DFT results

## Ta₃Al₂C (space group P4₁32, #213), Rh on the Al site, 1 in 8
mBEEF results
ΔE_sub: -1.35 eV

## KLiCu₂Br₄ (space group I222, #23), Zn on the Li site, 1 in 4
r2SCAN+D3(BJ)-ATM results
ΔE_sub: 3.86 eV

## Sn₂S₃Se, Bi on the Se site in a sheet, 1 in 6
r2SCAN results
ΔE_sub: 2.16 eV

## In2GaAs2Sb (space group Pmm2), Sn substituting for Ga (next to 4 As), 1 in 4
PBEsol results
ΔE_sub: 0.69 eV

## Fr₃HCl₂ (space group P3̄m1, #164), Ba on the Fr site (next to 3 Cl and 3 H), 1 in 12
LDA results
remark: doubtful: it includes the strain energy of another functional's geometry
ΔE_sub: 0.12 eV

## Y₂CdGe₂ (space group P4/mbm, #127), Ga on the Cd site, 1 in 6
PBEsol results
ΔE_sub: 0.03 eV

## MoP₂ (space group Cmc2₁, #36), Au on the Mo site, 1 in 12
PET-MAD-S 1.6 (machine-learned potential) results
ΔE_sub: 3.32 eV

## SnGe₅C₂ (space group Cm, #8), P on the C site (next to 4 Ge), 1 in 8
PBEsol results
remark: doubtful: it relaxed to a cell whose proportions differ from the given one's by over 8%
ΔE_sub: -1.62 eV